crystal	space group	theory	result
CaPd4GaSn2	R-3m	r2SCAN meta-GGA	real relative permittivity (n² − k²) at 633 nm -6.1; imaginary relative permittivity (2nk) at 633 nm 12
Cu2AuSbSe4	I-42m, No. 121	HSE06 hybrid DFT	calculated VBM–CBM gap 0.00 eV
Pd3Pt4Sb	I4/mmm, No. 139	r2SCAN meta-GGA	average volume per atom 15.7 A^3/atom
Gd3Cu2CmO8	P4mm	r2SCAN meta-GGA	nearest-neighbour bond length d(Cu–O) 1.94 Å; nearest-neighbour bond length d(Gd–O) 2.27 Å; Cm–O nearest-neighbor distance 2.30 Å
Sn(SO3)2	P21/c	r2SCAN meta-GGA	mean Bader atomic volume of tin 9.8 Å^3; mean Bader atomic volume of sulfur 12.9 Å^3; mean Bader atomic volume of oxygen 15.5 Å^3
Sc4ZrSb5	Immm, No. 71	r²SCAN+rVV10	E_f -1.06 eV atom⁻¹
V2CrGa	Ama2, No. 40	HSE06 hybrid DFT	calculated VBM–CBM gap 0.00 eV
La6RhIr2Pt	R3, No. 146	r2SCAN meta-GGA	La 5d orbital occupancy per atom 2.0; occupied La 5d band center relative to the Fermi level -2.34 eV; La 4f orbital occupancy per atom 0.2; occupied La 4f band center relative to the Fermi level -2.31 eV; Rh 4d orbital occupancy per atom 8.4; occupied Rh 4d band center relative to the Fermi level -2.59 eV
MnIn2TeO8	Cmmm, No. 65	r²SCAN+U	mean combined spin moment of each Mn atom and the polarization it induces 3 Bohr magnetons
Sr2ZnTiS5	Cmc21, No. 36	r2SCAN meta-GGA	hull distance 50 meV per atom; cohesive energy of the solid 4.49 eV atom⁻¹; density 3.76 g/cm³
CrTa2Te6	P-1, No. 2	r²SCAN+rVV10	log-log slope of magnetic moment versus volume 0.85; bulk modulus (K) 25.6 GPa
CaTaGe	P4/nmm, No. 129	r2SCAN meta-GGA	bulk modulus B 68 GPa
AlSnSe	R-3m, No. 166	r²SCAN+rVV10	g(E_F) 0.21 per eV per atom
Th2TaNbN6	P21/c, No. 14	r2SCAN meta-GGA	density of states effective mass for electrons 0.40 m_0; N_c at 300 K 6.4e+18 cm⁻³; energy separation to the next conduction band 0.10 eV; hole effective mass m_p* 0.45 m_0; effective hole mass for density of states calculations 0.67 m_0; N_v at 300 K 1.4e+19 cm⁻³
BaRh2GaGe	I4mm, No. 107	r2SCAN meta-GGA	unsigned quadrupole coupling constant (QCC) of Ge 22.8 MHz; highest pure quadrupole resonance frequency of germanium 3.79 MHz
C4H5GdN2O7S	P21/c, No. 14	r²SCAN+rVV10 shifted to the HSE06 gap	b-axis refractive index at 589 nm 1.62; refractive index (589 nm, 31° from c) 1.78; refractive index for 589 nm light polarised at an angle of 49° to the a-axis 1.82
Ba2Sr3Zn2	Cmmm, No. 65	r2SCAN meta-GGA	density 3.70 g/cm³
La3Co4Sn4	C2/m	r2SCAN meta-GGA	largest local spin moment inside an integration sphere 1.74 Bohr magnetons
AlCrAsO6	P-31c	HSE06 hybrid DFT	largest magnitude of the magnetisation integrated over one Cr-centred atomic sphere 1.87 Bohr magnetons
Ca2PtAu3Al4	P-4m2, No. 115	r2SCAN meta-GGA	bulk modulus B 92 GPa
CaRhPd	Imma, No. 74	r2SCAN meta-GGA	interband imaginary permittivity ε″ at 0.5 eV 64; interband imaginary permittivity ε″ at 0.75 eV 49; interband imaginary permittivity ε″ at 1 eV 49; interband imaginary permittivity ε″ at 1.25 eV 40; interband imaginary permittivity ε″ at 1.5 eV 30; interband imaginary permittivity ε″ at 2 eV 16
C6H18F4GeP2	P21/c, No. 14	r²SCAN+rVV10 shifted to the HSE06 gap	refractive index in the long-wavelength limit 1.61; ε_∞ 2.58; index of refraction n for 589 nm light 1.62; optical anisotropy Δn in the long-wavelength limit 0.009; birefringence at a wavelength of 589 nm 0.011; Abbe number 53
CoAsO2Cl	P21/m, No. 11	r²SCAN+U shifted to the HSE06 gap	refractive index nearly perpendicular to (100) at a wavelength of 589 nm 2.02; refractive index (589 nm, 6° from c) 2.13; b-axis refractive index at 589 nm 2.15
C10H10Br6CuN2	P-1, No. 2	r²SCAN+rVV10	C 2p orbital occupancy per atom 2.6; occupied C 2p band centre relative to the VBM -5.60 eV; Br 4p orbital occupancy per atom 5.4; occupied Br 4p band centre relative to the VBM -1.70 eV
Y3Si2	P4/mbm, No. 127	r2SCAN meta-GGA	real relative permittivity (n² − k²) at 633 nm 6.4; imaginary relative permittivity (2nk) at 633 nm 16
Ba2Ag12Al5	R-3m, No. 166	r2SCAN meta-GGA	Ba 5p orbital occupancy per atom 6.0; occupied Ba 5p band center relative to the Fermi level -13.67 eV; Ag 4d orbital occupancy per atom 9.8; occupied Ag 4d band center relative to the Fermi level -5.12 eV; Al 3p orbital occupancy per atom 2.7; occupied Al 3p band center relative to the Fermi level -3.26 eV
Sr4AlBi4	P42/nmc, No. 137	r²SCAN+rVV10	Fermi-level density of states g(E_F) in the presence of SOC 0.37 per eV per atom
Pt5Cu2Al	Pbam, No. 55	r2SCAN meta-GGA	EFG V_zz (Cu) 0.96 ×10²¹ V/m²; η of the EFG at Cu 0.65; unsigned quadrupole coupling constant (QCC) of Cu 5.12 MHz; highest pure quadrupole resonance frequency of copper 2.74 MHz; EFG V_zz (Al) 1.62 ×10²¹ V/m²; η of the EFG at Al 0.73
PdCu3Ga8	Pm-3m, No. 221	r2SCAN meta-GGA	11 component of the elastic stiffness tensor in Voigt notation 122 GPa; 12 component of the elastic stiffness tensor in Voigt notation 83.2 GPa; 44 component of the elastic stiffness tensor in Voigt notation 44.5 GPa
CaCr2(P2O7)2	P1	r²SCAN+U	hull distance 19 meV per atom; density 3.32 g/cm³
YCu4Zn	F-43m, No. 216	r2SCAN meta-GGA	minimum Cu–Cu interatomic distance 2.46 Å; nearest-neighbour bond length d(Cu–Zn) 2.91 Å; nearest-neighbour bond length d(Y–Cu) 2.92 Å
BaPdAs	I41md	r²SCAN+rVV10	EFG V_zz (Ba) -4.36 ×10²¹ V/m²; η of the EFG at Ba 0.24; unsigned quadrupole coupling constant (QCC) of Ba 24.9 MHz; highest pure quadrupole resonance frequency of barium 12.6 MHz; EFG V_zz (As) -8.64 ×10²¹ V/m²; η of the EFG at As 0.40